According to r²SCAN+rVV10, the (100) surface of Gd4Bi3 [I-43d] has a surface energy γ of 0.96 J/m2.
According to r2SCAN meta-GGA, the (001) surface of Pt4BaAs6 [C2/c] (remark: may be polar) has a surface energy γ of 1.15 J/m2.
According to r2SCAN meta-GGA, the (111) surface of Ti5Sr4Si4O22 [C2/m] has a surface energy γ of 1.18 J/m2.
At the r2SCAN meta-GGA level, the (001) surface of Tm2Cu2Hg [P4/mbm] shows a surface energy γ of 1.33 J/m2.
At the r2SCAN meta-GGA level, the (100) surface of Sc3AlC4 [Immm] shows a surface energy γ of 2.07 J/m2.
According to r²SCAN+rVV10, the (102) surface of Zn3HgS4 [I-42m] has a surface energy γ of 0.59 J/m2.
According to r2SCAN meta-GGA, the (111) surface of Nb6OsPd [Pm-3] has a surface energy γ of 2.73 J/m2.
According to r2SCAN meta-GGA, the (100) surface of Bi2Se3O9 [P2_1/c] has a surface energy γ of 0.21 J/m2.
At the r2SCAN meta-GGA level, the (100) surface of AuRu16Si15 [Fm-3m] shows a surface energy γ of 1.87 J/m2.
At the r2SCAN meta-GGA level, the (11-21) surface of Pt7Mg12Ca2 [P-6] shows a surface energy γ of 1.07 J/m2.
According to r2SCAN meta-GGA, the (100) surface of GaZnZr6 [P4/mmm] has a surface energy γ of 1.70 J/m2.
According to r2SCAN meta-GGA, the (11-22) surface of Ba3MoN3 [P63/m] has a surface energy γ of 0.67 J/m2.